* wurtzite Al$_{0.67}$Sc$_{0.33}$N(0001) slab between two VN(001) contacts held at equal potential, 8 cation planes thick, ordered alloy with zigzag chains of the rarer cation, rock-salt VN strained to fit the film, abrupt single-domain model, at the interface that the polarization points toward: r²SCAN+rVV10 (remark: not checked against measurements) area-normalised count of contacts from film scandium to electrode vanadium 13.3 per nm², minimum Sc(film)–V(electrode) interatomic distance d$_{min}$ 2.84 Å, average Sc–V contact length (Sc in the film, V in the electrode) 3.24 Å, area-normalised count of contacts from film aluminum to electrode vanadium 18.1 per nm², minimum Al(film)–V(electrode) interatomic distance d$_{min}$ 2.89 Å, average Al–V contact length (Al in the film, V in the electrode) 3.10 Å